Relaxed structures from a DFT study of Mg at the coincidence interface of Rh(111) with Si-terminated 3C-SiC(111)

They can include metastable forms and reference structures, such as a clean host or a free molecule. Learned potentials proposed many of the starting structures, and made any amorphous part.

A periodic cell (C36MgRh83Si36), relaxed in r2SCAN with the first 30 atoms held:
156
Lattice="8.0618 4.6545 0 -8.0618 4.6545 0 0 0 25.4217" pbc="T T T"
Si -5.378 3.107 21.382
Si -0.003 3.106 21.382
Si 5.372 3.107 21.382
Si -2.696 4.651 21.382
Si 2.679 4.651 21.382
Si 8.053 4.651 21.382
Si -5.375 6.2 21.382
Si 0 6.201 21.382
Si 5.374 6.201 21.382
C -4.483 4.653 21.872
C 0.892 4.653 21.872
C 6.267 4.653 21.872
C 0.892 1.55 22.005
C -1.796 3.102 22.023
C 3.579 3.101 22.023
C -1.795 6.204 22.005
C 3.579 6.204 22.005
C 0.892 7.756 22.023
Rh -3.145 2.312 23.864
Rh -0.437 2.327 23.864
Rh 2.23 2.311 23.864
Rh -7.18 4.664 23.864
Rh -4.483 4.653 23.932
Rh -1.805 4.665 23.864
Rh 0.892 4.653 23.932
Rh 3.57 4.665 23.864
Rh 6.267 4.653 23.932
Rh -3.124 6.982 23.864
Rh -0.458 6.966 23.864
Rh 2.251 6.982 23.864
Rh 0.893 1.551 0.596
Rh -1.794 6.206 0.595
Rh 3.581 6.206 0.596
Rh -1.799 1.565 0.659
Rh -5.835 3.868 0.659
Rh -3.122 3.875 0.66
Rh -0.46 3.868 0.659
Rh 2.251 3.877 0.66
Rh 4.915 3.868 0.658
Rh -4.486 6.218 0.659
Rh 0.89 6.217 0.658
Rh -0.438 8.529 0.66
Rh -0.447 0.777 2.822
Rh -4.477 3.101 2.822
Rh 0.896 3.101 2.823
Rh -5.823 5.43 2.83
Rh -3.134 5.43 2.822
Rh -0.449 5.43 2.825
Rh 2.241 5.434 2.833
Rh 4.925 5.43 2.826
Rh -1.793 7.754 2.83
Rh -1.79 3.102 2.863
Rh 3.582 3.102 2.853
Rh 0.895 7.756 2.852
Rh -3.139 2.33 5.035
Rh -0.453 2.329 5.021
Rh 2.238 2.328 5.032
Rh -7.162 4.657 5.029
Rh -4.478 4.655 5.031
Rh -1.792 4.661 5.034
Rh 0.895 4.651 5.034
Rh 3.589 4.651 5.032
Rh 6.274 4.657 5.035
Rh -3.124 6.984 5.016
Rh -0.443 6.984 5.032
Rh 2.242 6.971 5.018
Rh -1.779 1.553 7.227
Rh 0.891 1.554 7.227
Rh -5.825 3.883 7.205
Rh -3.151 3.88 7.234
Rh -0.452 3.887 7.223
Rh 2.236 3.865 7.23
Rh 4.929 3.886 7.224
Rh -4.468 6.207 7.214
Rh -1.791 6.209 7.244
Rh 0.91 6.203 7.222
Rh 3.584 6.205 7.244
Rh -0.446 8.532 7.23
Rh -0.452 0.754 9.43
Rh -4.479 3.112 9.421
Rh -1.785 3.099 9.387
Rh 0.886 3.124 9.414
Rh 3.596 3.117 9.385
Rh -3.127 5.411 9.431
Rh -0.428 5.43 9.421
Rh 2.233 5.415 9.424
Rh 4.95 5.431 9.423
Rh 0.897 7.749 9.38
Rh -1.798 7.774 9.428
Mg -5.79 5.437 9.46
Rh -3.106 2.31 11.582
Rh -0.414 2.337 11.581
Rh 2.258 2.316 11.622
Rh -7.159 4.648 11.631
Rh -1.787 4.642 11.587
Rh 3.572 4.657 11.587
Rh -3.139 6.995 11.582
Rh -0.431 6.965 11.583
Rh 2.254 7.01 11.576
Rh 0.907 4.657 11.733
Rh -4.446 4.638 11.784
Rh 6.28 4.646 11.763
Si -2.726 1.6 13.802
Si 2.651 1.598 13.816
Si -0.034 3.057 13.802
Si -8.025 4.661 13.817
Si -2.644 4.655 13.8
Si 2.734 4.657 13.801
Si -0.037 6.251 13.8
Si -2.726 7.71 13.8
Si 2.651 7.716 13.803
C -4.488 4.656 14.362
C 0.888 4.656 14.35
C 6.257 4.656 14.351
C 0.884 1.554 14.509
C -1.8 3.104 14.498
C 3.574 3.106 14.505
C -1.801 6.206 14.498
C 3.573 6.209 14.499
C 0.883 7.76 14.496
Si -4.486 4.655 16.319
Si 0.889 4.655 16.314
Si 6.261 4.655 16.318
Si 0.887 1.552 16.372
Si -1.799 3.104 16.364
Si 3.575 3.105 16.368
Si -1.8 6.206 16.363
Si 3.575 6.208 16.364
Si 0.887 7.759 16.365
C -0.911 1.541 16.968
C -3.596 3.114 16.967
C 1.778 3.114 16.968
C -6.266 4.655 16.968
C -0.891 4.655 16.964
C 4.483 4.657 16.966
C -3.596 6.197 16.967
C 1.778 6.197 16.964
C -0.91 7.768 16.965
Si -0.907 1.543 18.862
Si -3.593 3.11 18.861
Si 1.781 3.11 18.862
Si -6.268 4.654 18.862
Si -0.893 4.654 18.86
Si 4.481 4.655 18.861
Si -3.593 6.198 18.861
Si 1.781 6.198 18.86
Si -0.907 7.764 18.86
C -2.7 1.564 19.476
C 2.675 1.564 19.475
C -0.014 3.091 19.475
C -8.054 4.653 19.475
C -2.679 4.653 19.475
C 2.696 4.654 19.474
C -0.012 6.218 19.474
C -2.701 7.745 19.475
C 2.674 7.745 19.475

A periodic cell (C36MgRh83Si36), relaxed in r2SCAN with the first 30 atoms held:
156
Lattice="8.0618 4.6545 0 -8.0618 4.6545 0 0 0 25.4217" pbc="T T T"
Si -5.378 3.107 21.382
Si -0.003 3.106 21.382
Si 5.372 3.107 21.382
Si -2.696 4.651 21.382
Si 2.679 4.651 21.382
Si 8.053 4.651 21.382
Si -5.375 6.2 21.382
Si 0 6.201 21.382
Si 5.374 6.201 21.382
C -4.483 4.653 21.872
C 0.892 4.653 21.872
C 6.267 4.653 21.872
C 0.892 1.55 22.005
C -1.796 3.102 22.023
C 3.579 3.101 22.023
C -1.795 6.204 22.005
C 3.579 6.204 22.005
C 0.892 7.756 22.023
Rh -3.145 2.312 23.864
Rh -0.437 2.327 23.864
Rh 2.23 2.311 23.864
Rh -7.18 4.664 23.864
Rh -4.483 4.653 23.932
Rh -1.805 4.665 23.864
Rh 0.892 4.653 23.932
Rh 3.57 4.665 23.864
Rh 6.267 4.653 23.932
Rh -3.124 6.982 23.864
Rh -0.458 6.966 23.864
Rh 2.251 6.982 23.864
Rh 0.891 1.552 0.598
Rh -1.795 6.207 0.598
Rh 3.579 6.208 0.598
Rh -1.799 1.565 0.657
Rh -5.836 3.868 0.658
Rh -3.125 3.876 0.658
Rh -0.462 3.869 0.657
Rh 2.25 3.876 0.658
Rh 4.912 3.868 0.659
Rh -4.487 6.22 0.658
Rh 0.887 6.219 0.657
Rh -0.437 8.531 0.658
Rh -0.453 0.777 2.832
Rh -4.482 3.107 2.83
Rh 0.893 3.102 2.82
Rh -5.829 5.433 2.822
Rh -3.137 5.433 2.821
Rh -0.45 5.43 2.831
Rh 2.238 5.433 2.822
Rh 4.921 5.432 2.821
Rh -1.795 7.756 2.821
Rh -1.795 3.103 2.853
Rh 3.579 3.103 2.861
Rh 0.892 7.758 2.854
Rh -3.139 2.327 5.031
Rh -0.448 2.331 5.032
Rh 2.235 2.332 5.03
Rh -4.483 4.647 5.015
Rh -7.164 4.659 5.032
Rh -1.798 4.659 5.031
Rh 0.884 4.661 5.015
Rh 3.581 4.657 5.031
Rh 6.274 4.662 5.016
Rh -3.14 6.982 5.03
Rh -0.456 6.989 5.031
Rh 2.234 6.978 5.032
Rh -1.783 1.55 7.22
Rh 0.902 1.559 7.249
Rh -5.826 3.891 7.223
Rh -3.15 3.876 7.22
Rh -0.453 3.897 7.22
Rh 2.226 3.881 7.209
Rh 4.925 3.893 7.21
Rh -4.475 6.203 7.209
Rh -1.804 6.216 7.249
Rh 0.899 6.206 7.222
Rh 3.578 6.199 7.249
Rh -0.458 8.534 7.222
Rh -0.459 0.763 9.416
Rh -4.491 3.121 9.415
Rh -1.795 3.107 9.387
Rh 0.867 3.117 9.409
Mg 3.579 3.107 9.417
Rh -5.816 5.43 9.421
Rh -3.136 5.406 9.411
Rh -0.434 5.433 9.416
Rh 2.23 5.428 9.422
Rh 4.945 5.45 9.41
Rh -1.796 7.77 9.42
Rh 0.891 7.762 9.388
Rh -3.128 2.325 11.591
Rh -0.45 2.346 11.589
Rh 2.25 2.326 11.615
Rh -7.197 4.655 11.588
Rh -1.807 4.654 11.59
Rh 3.567 4.651 11.615
Rh -3.139 7.003 11.614
Rh -0.432 6.965 11.588
Rh 2.246 7.014 11.587
Rh -4.485 4.677 11.708
Rh 0.908 4.656 11.704
Rh 6.256 4.65 11.705
Si -2.717 1.597 13.802
Si 2.666 1.59 13.813
Si -0.032 3.057 13.803
Si 2.725 4.649 13.813
Si -8.013 4.654 13.804
Si -2.639 4.652 13.803
Si -0.032 6.251 13.804
Si -2.716 7.722 13.814
Si 2.657 7.71 13.805
C -4.48 4.649 14.359
C 0.886 4.653 14.36
C 6.269 4.659 14.36
C 0.896 1.551 14.496
C -1.796 3.102 14.502
C 3.579 3.102 14.509
C -1.798 6.209 14.497
C 3.577 6.201 14.497
C 0.891 7.757 14.501
Si -4.482 4.652 16.319
Si 0.889 4.654 16.319
Si 6.267 4.655 16.319
Si 0.893 1.551 16.364
Si -1.796 3.102 16.367
Si 3.579 3.102 16.373
Si -1.797 6.206 16.364
Si 3.578 6.204 16.365
Si 0.892 7.756 16.366
C -0.904 1.541 16.967
C -3.593 3.11 16.967
C 1.78 3.112 16.969
C -6.263 4.654 16.967
C -0.89 4.655 16.967
C 4.487 4.654 16.969
C -3.593 6.194 16.969
C 1.782 6.195 16.967
C -0.906 7.767 16.967
Si -0.903 1.543 18.861
Si -3.592 3.108 18.861
Si 1.782 3.109 18.862
Si -6.266 4.654 18.861
Si -0.892 4.654 18.861
Si 4.483 4.654 18.862
Si -3.591 6.197 18.862
Si 1.784 6.197 18.861
Si -0.904 7.763 18.861
C -2.697 1.563 19.476
C 2.677 1.563 19.476
C -0.012 3.09 19.476
C -8.052 4.652 19.475
C -2.677 4.652 19.476
C 2.697 4.652 19.476
C -0.01 6.217 19.475
C -2.699 7.744 19.476
C 2.675 7.744 19.475

A periodic cell (C36MgRh83Si36), relaxed in r2SCAN with the first 30 atoms held:
156
Lattice="8.0618 4.6545 0 -8.0618 4.6545 0 0 0 25.4217" pbc="T T T"
Si -5.378 3.107 21.382
Si -0.003 3.106 21.382
Si 5.372 3.107 21.382
Si -2.696 4.651 21.382
Si 2.679 4.651 21.382
Si 8.053 4.651 21.382
Si -5.375 6.2 21.382
Si 0 6.201 21.382
Si 5.374 6.201 21.382
C -4.483 4.653 21.872
C 0.892 4.653 21.872
C 6.267 4.653 21.872
C 0.892 1.55 22.005
C -1.796 3.102 22.023
C 3.579 3.101 22.023
C -1.795 6.204 22.005
C 3.579 6.204 22.005
C 0.892 7.756 22.023
Rh -3.145 2.312 23.864
Rh -0.437 2.327 23.864
Rh 2.23 2.311 23.864
Rh -7.18 4.664 23.864
Rh -4.483 4.653 23.932
Rh -1.805 4.665 23.864
Rh 0.892 4.653 23.932
Rh 3.57 4.665 23.864
Rh 6.267 4.653 23.932
Rh -3.124 6.982 23.864
Rh -0.458 6.966 23.864
Rh 2.251 6.982 23.864
Rh 0.891 1.552 0.596
Rh -1.796 6.206 0.596
Rh 3.579 6.207 0.596
Rh -1.8 1.564 0.657
Rh -5.836 3.868 0.658
Rh -3.125 3.876 0.658
Rh -0.462 3.868 0.654
Rh 2.249 3.876 0.654
Rh 4.913 3.868 0.657
Rh -4.487 6.218 0.657
Rh 0.887 6.218 0.654
Rh -0.438 8.531 0.657
Rh -0.451 0.778 2.822
Rh -4.482 3.103 2.822
Rh 0.891 3.103 2.822
Rh -5.828 5.43 2.823
Rh -3.139 5.433 2.823
Rh -0.453 5.432 2.823
Rh 2.237 5.432 2.823
Rh 4.921 5.432 2.821
Rh -1.796 7.757 2.821
Rh -1.795 3.103 2.852
Rh 3.579 3.104 2.852
Rh 0.891 7.757 2.852
Rh -3.143 2.33 5.03
Rh -0.453 2.326 5.023
Rh 2.234 2.33 5.021
Rh -7.168 4.66 5.03
Rh -4.483 4.656 5.026
Rh -1.795 4.657 5.021
Rh 0.891 4.656 5.03
Rh 3.582 4.658 5.022
Rh 6.265 4.656 5.024
Rh -3.138 6.98 5.031
Rh -0.455 6.986 5.022
Rh 2.235 6.982 5.022
Rh 0.891 1.542 7.217
Rh -1.782 1.551 7.216
Rh -5.828 3.884 7.217
Rh -3.141 3.881 7.216
Rh -0.456 3.889 7.211
Rh 2.23 3.876 7.211
Rh 4.918 3.897 7.217
Rh -4.481 6.209 7.216
Rh -1.806 6.215 7.217
Rh 0.899 6.208 7.211
Rh 3.589 6.215 7.217
Rh -0.463 8.526 7.217
Rh -0.459 0.768 9.426
Rh -4.484 3.122 9.413
Rh -1.787 3.107 9.389
Rh 0.882 3.11 9.393
Rh 3.573 3.114 9.389
Rh -5.813 5.426 9.414
Rh -3.154 5.425 9.414
Rh -0.444 5.439 9.395
Rh 2.235 5.424 9.394
Rh 4.935 5.434 9.426
Rh -1.803 7.772 9.425
Rh 0.886 7.753 9.389
Rh -3.128 2.312 11.587
Rh 2.264 2.297 11.561
Rh -0.441 2.37 11.586
Rh 3.539 4.649 11.587
Rh -7.195 4.658 11.586
Rh -1.842 4.65 11.561
Rh -3.128 7.007 11.586
Rh -0.425 6.957 11.588
Rh 2.25 7.029 11.56
Mg 0.891 4.658 11.704
Rh -4.483 4.659 11.781
Rh 6.265 4.659 11.783
Si -2.721 1.602 13.809
Si 2.652 1.604 13.803
Si -0.042 3.038 13.82
Si -8.006 4.655 13.809
Si -2.629 4.655 13.804
Si 2.76 4.653 13.82
Si -0.041 6.273 13.82
Si -2.72 7.705 13.81
Si 2.654 7.703 13.804
C -4.482 4.654 14.345
C 0.892 4.655 14.345
C 6.267 4.654 14.346
C 0.892 1.548 14.513
C -1.8 3.102 14.513
C 3.583 3.099 14.513
C -1.799 6.207 14.513
C 3.583 6.207 14.513
C 0.894 7.762 14.514
Si -4.483 4.654 16.317
Si 0.892 4.654 16.304
Si 6.266 4.654 16.318
Si 0.893 1.55 16.374
Si -1.797 3.103 16.374
Si 3.579 3.1 16.374
Si -1.797 6.204 16.374
Si 3.579 6.207 16.374
Si 0.894 7.758 16.375
C -0.906 1.54 16.969
C -3.594 3.114 16.972
C 1.781 3.113 16.97
C -6.26 4.654 16.972
C -0.887 4.654 16.97
C 4.488 4.654 16.969
C -3.594 6.193 16.972
C 1.782 6.194 16.97
C -0.906 7.768 16.97
Si -0.904 1.542 18.863
Si -3.592 3.111 18.864
Si 1.783 3.11 18.861
Si -6.264 4.654 18.865
Si -0.89 4.654 18.861
Si 4.484 4.653 18.863
Si -3.592 6.196 18.865
Si 1.783 6.196 18.861
Si -0.904 7.764 18.863
C -2.698 1.563 19.476
C 2.677 1.563 19.477
C -0.012 3.09 19.476
C -8.051 4.652 19.476
C -2.676 4.652 19.477
C 2.698 4.652 19.476
C -0.01 6.218 19.476
C -2.699 7.744 19.476
C 2.675 7.744 19.477

A periodic cell (C36MgRh83Si36), relaxed in r2SCAN with the first 30 atoms held:
156
Lattice="8.0618 4.6545 0 -8.0618 4.6545 0 0 0 25.4217" pbc="T T T"
Si -5.378 3.107 21.382
Si -0.003 3.106 21.382
Si 5.372 3.107 21.382
Si -2.696 4.651 21.382
Si 2.679 4.651 21.382
Si 8.053 4.651 21.382
Si -5.375 6.2 21.382
Si 0 6.201 21.382
Si 5.374 6.201 21.382
C -4.483 4.653 21.872
C 0.892 4.653 21.872
C 6.267 4.653 21.872
C 0.892 1.55 22.005
C -1.796 3.102 22.023
C 3.579 3.101 22.023
C -1.795 6.204 22.005
C 3.579 6.204 22.005
C 0.892 7.756 22.023
Rh -3.145 2.312 23.864
Rh -0.437 2.327 23.864
Rh 2.23 2.311 23.864
Rh -7.18 4.664 23.864
Rh -4.483 4.653 23.932
Rh -1.805 4.665 23.864
Rh 0.892 4.653 23.932
Rh 3.57 4.665 23.864
Rh 6.267 4.653 23.932
Rh -3.124 6.982 23.864
Rh -0.458 6.966 23.864
Rh 2.251 6.982 23.864
Rh 0.886 1.562 0.594
Rh -1.802 6.217 0.595
Rh 3.573 6.217 0.596
Rh -1.806 1.575 0.656
Rh -5.843 3.88 0.657
Rh -3.13 3.887 0.658
Rh -0.467 3.879 0.658
Rh 2.244 3.886 0.657
Rh 4.906 3.879 0.658
Rh -4.493 6.229 0.655
Rh 0.881 6.229 0.657
Rh -0.444 8.542 0.659
Rh -0.463 0.799 2.825
Rh -4.495 3.123 2.82
Rh 0.881 3.124 2.823
Rh -5.839 5.454 2.823
Rh -3.15 5.454 2.824
Rh -0.466 5.453 2.823
Rh 2.225 5.455 2.826
Rh 4.91 5.453 2.822
Rh -1.807 7.778 2.822
Rh -1.807 3.125 2.853
Rh 3.566 3.125 2.854
Rh 0.88 7.778 2.852
Rh -3.159 2.362 5.022
Rh -0.468 2.357 5.025
Rh 2.218 2.362 5.031
Rh -7.185 4.691 5.022
Rh -4.499 4.688 5.026
Rh -1.811 4.689 5.027
Rh 0.875 4.687 5.025
Rh 3.563 4.692 5.029
Rh 6.248 4.687 5.027
Rh -3.157 7.011 5.025
Rh -0.474 7.014 5.028
Rh 2.216 7.014 5.029
Rh -1.806 1.598 7.211
Rh 0.875 1.592 7.24
Rh -5.85 3.919 7.198
Rh -3.175 3.92 7.211
Rh -0.485 3.937 7.204
Rh 2.205 3.915 7.217
Rh 4.909 3.935 7.201
Rh -4.5 6.247 7.228
Rh 0.877 6.24 7.219
Rh 3.558 6.243 7.237
Rh -1.82 6.25 7.24
Rh -0.474 8.575 7.21
Rh -0.485 0.823 9.421
Rh -4.518 3.168 9.411
Rh -1.833 3.169 9.37
Rh 0.837 3.17 9.388
Rh 3.559 3.167 9.371
Rh -5.822 5.458 9.431
Rh -3.19 5.473 9.435
Rh -0.465 5.484 9.434
Rh 2.196 5.465 9.43
Rh 4.917 5.489 9.415
Rh -1.825 7.827 9.397
Rh 0.869 7.807 9.367
Mg 2.18 2.455 11.507
Rh -3.17 2.401 11.599
Rh -0.508 2.409 11.567
Rh -7.257 4.693 11.554
Rh -1.87 4.705 11.578
Rh 3.537 4.755 11.57
Rh -3.12 7.073 11.552
Rh -0.475 7.052 11.601
Rh 2.212 7.088 11.573
Rh 6.223 4.73 11.714
Rh 0.85 4.746 11.792
Rh -4.599 4.857 11.988
Si -2.704 1.57 13.788
Si -0.017 3.038 13.791
Si -8.003 4.622 13.787
Si -2.599 4.617 13.818
Si 2.744 4.63 13.793
Si -0.026 6.242 13.797
Si -2.694 7.686 13.784
Si 2.671 7.658 13.813
Si -5.33 6.122 13.939
C 0.902 4.634 14.35
C -4.428 4.559 14.419
C 6.281 4.628 14.359
C 0.928 1.524 14.477
C -1.769 3.064 14.507
C 3.585 3.056 14.479
C -1.784 6.183 14.506
C 3.597 6.162 14.506
C 0.907 7.736 14.505
Si 0.9 4.639 16.311
Si 6.279 4.633 16.312
Si 0.907 1.533 16.362
Si -1.778 3.077 16.369
Si 3.588 3.079 16.363
Si -4.458 4.613 16.356
Si -1.783 6.187 16.368
Si 3.591 6.178 16.368
Si 0.902 7.737 16.368
C -0.888 1.518 16.963
C -3.573 3.078 16.982
C 1.791 3.096 16.961
C -6.249 4.635 16.968
C -0.877 4.635 16.966
C 4.498 4.628 16.963
C -3.582 6.174 16.97
C 1.793 6.176 16.966
C -0.895 7.749 16.969
Si -0.894 1.529 18.861
Si -3.581 3.091 18.87
Si 1.789 3.098 18.86
Si -6.26 4.642 18.864
Si -0.884 4.642 18.861
Si 4.49 4.638 18.86
Si -3.584 6.186 18.865
Si 1.79 6.185 18.861
Si -0.897 7.752 18.862
C 2.683 1.553 19.473
C -0.006 3.079 19.473
C -2.671 4.641 19.475
C 2.704 4.642 19.473
C -0.004 6.207 19.474
C 5.373 6.202 19.474
C -2.693 7.733 19.476
C 2.682 7.733 19.475
C 0.017 9.296 19.476

A slab (C36MgRh83Si36, net moment 5.3 μB), relaxed in r2SCAN with the first 30 atoms held:
156
Lattice="8.0618 4.6545 0 -8.0618 4.6545 0 0 0 36.14" pbc="T T F"
Si -5.377 3.107 14.035
Si -0.003 3.106 14.035
Si 5.372 3.107 14.035
Si -2.696 4.651 14.035
Si 2.679 4.651 14.035
Si 8.054 4.651 14.035
Si -5.374 6.2 14.035
Si 0 6.201 14.035
Si 5.375 6.201 14.035
C -4.483 4.653 14.525
C 0.892 4.653 14.525
C 6.267 4.653 14.525
C 0.892 1.55 14.658
C -1.795 3.102 14.677
C 3.579 3.101 14.677
C -1.795 6.204 14.658
C 3.579 6.204 14.658
C 0.892 7.756 14.677
Rh -3.145 2.312 16.517
Rh -0.436 2.327 16.517
Rh 2.23 2.311 16.517
Rh -7.179 4.664 16.517
Rh -1.804 4.665 16.517
Rh 3.57 4.665 16.517
Rh -3.123 6.982 16.517
Rh -0.457 6.966 16.517
Rh 2.251 6.982 16.517
Rh -4.483 4.653 16.585
Rh 0.892 4.653 16.585
Rh 6.267 4.653 16.585
Si 2.683 1.55 6.496
Si -0.004 3.1 6.496
Si 5.37 3.1 6.496
Si -2.69 4.653 6.496
Si 2.685 4.653 6.496
Si 8.059 4.653 6.496
Si -0.004 6.205 6.496
Si 5.371 6.205 6.496
Si 2.683 7.755 6.496
C 0.892 1.55 7.093
C -1.795 3.101 7.094
C 3.579 3.101 7.094
C -4.482 4.653 7.089
C 0.892 4.653 7.089
C 6.267 4.653 7.089
C -1.795 6.204 7.093
C 3.579 6.204 7.093
C 0.892 7.756 7.094
Si 0.892 1.55 9.001
Si -1.795 3.101 9.002
Si 3.579 3.101 9.002
Si -4.482 4.653 8.996
Si 0.892 4.653 8.996
Si 6.267 4.653 8.996
Si -1.795 6.204 9.001
Si 3.579 6.204 9.001
Si 0.892 7.756 9.002
C -0.901 1.547 9.61
C -3.588 3.104 9.61
C 1.786 3.103 9.61
C -6.271 4.653 9.61
C -0.897 4.653 9.61
C 4.478 4.653 9.61
C -3.588 6.202 9.61
C 1.787 6.201 9.61
C -0.901 7.758 9.61
Si -0.9 1.547 11.513
Si -3.588 3.103 11.512
Si 1.786 3.103 11.513
Si -6.271 4.653 11.512
Si -0.897 4.653 11.513
Si 4.478 4.653 11.513
Si -3.588 6.202 11.513
Si 1.787 6.202 11.513
Si -0.901 7.758 11.513
C -2.696 1.56 12.121
C 2.679 1.56 12.121
C -0.01 3.092 12.121
C -8.054 4.652 12.121
C -2.68 4.652 12.121
C 2.695 4.652 12.121
C -0.008 6.214 12.121
C -2.697 7.746 12.121
C 2.677 7.746 12.121
Rh 0.89 1.549 18.671
Rh -1.801 1.562 18.737
Rh -5.837 3.867 18.737
Rh -3.127 3.872 18.737
Rh -0.462 3.867 18.734
Rh 2.248 3.872 18.735
Rh 4.912 3.867 18.736
Rh -4.487 6.217 18.737
Rh -1.797 6.203 18.671
Rh 0.887 6.217 18.735
Rh 3.577 6.203 18.671
Rh -0.44 8.527 18.737
Rh -0.454 0.774 20.902
Rh -4.486 3.097 20.903
Rh -1.799 3.099 20.934
Rh 0.889 3.099 20.903
Rh 3.578 3.099 20.934
Rh -5.832 5.428 20.903
Rh -3.14 5.427 20.902
Rh -0.455 5.426 20.903
Rh 2.232 5.426 20.902
Rh 4.917 5.427 20.903
Rh -1.798 7.751 20.903
Rh 0.889 7.755 20.935
Rh -3.148 2.322 23.111
Rh -0.456 2.323 23.106
Rh 2.23 2.325 23.105
Rh -7.172 4.656 23.112
Rh -4.486 4.65 23.105
Rh -1.796 4.65 23.106
Rh 0.888 4.65 23.119
Rh 3.576 4.65 23.106
Rh 6.263 4.65 23.105
Rh -3.139 6.973 23.112
Rh -0.456 6.978 23.105
Rh 2.231 6.975 23.105
Rh -1.794 1.546 25.313
Rh 0.887 1.541 25.296
Rh -5.829 3.868 25.312
Rh -3.142 3.879 25.313
Rh -0.454 3.876 25.322
Rh 2.228 3.875 25.322
Rh 4.914 3.88 25.312
Rh -4.494 6.201 25.313
Rh -1.805 6.204 25.296
Rh 0.887 6.198 25.322
Rh 3.579 6.204 25.296
Rh -0.46 8.522 25.313
Rh -0.447 0.77 27.479
Rh -4.483 3.092 27.479
Rh -1.794 3.102 27.498
Rh 0.886 3.119 27.522
Rh 3.567 3.102 27.498
Rh -5.839 5.424 27.479
Rh -3.14 5.433 27.48
Rh -0.439 5.415 27.522
Rh 2.214 5.415 27.521
Rh 4.915 5.433 27.479
Rh -1.806 7.747 27.479
Rh 0.887 7.744 27.498
Rh -3.157 2.314 29.642
Rh -0.485 2.3 29.637
Rh 2.253 2.297 29.636
Rh -4.489 4.648 29.65
Rh -1.835 4.636 29.637
Rh 3.602 4.638 29.637
Rh 6.259 4.649 29.65
Rh -7.179 4.66 29.643
Rh -3.137 6.969 29.643
Rh -0.466 7.008 29.636
Rh 2.235 7.007 29.637
Mg 0.884 4.648 30.024
